When Cu$_{4}$Zn$_{3}$ (Immm) (at 2.5 GPa) is calculated with DFT-r2SCAN, the maximum first-shell bond length around zinc is 2.671 angstrom and the dilatation ΔV/V is -1.735 %.

When KNaZn3O4 (Cm) (+1.5% biaxial strain in the (001) plane) is calculated with DFT-r2SCAN, the maximum first-shell bond length around zinc is 2.037 angstrom and the out-of-plane strain normal to (001) is -1.939 %.

When AgCuZn4 (C2/m) (-1.5% biaxial strain in the (100) plane) is calculated with DFT-r2SCAN, the maximum first-shell bond length around zinc is 3.012 angstrom and the out-of-plane strain normal to (100) is 2.232 %.

When Sr$_{3}$Zn$_{2}$Sn$_{2}$ (Immm) is calculated with DFT-r2SCAN, the maximum first-shell bond length around zinc is 2.691 angstrom.

We ran DFT-r2SCAN on Sr4In2Zn6Sn3Ge5 (Fmm2) (+1.5% biaxial strain in the (001) plane) and found that its maximum first-shell bond length around zinc is 2.871 angstrom and its out-of-plane strain normal to (001) is -0.820 %.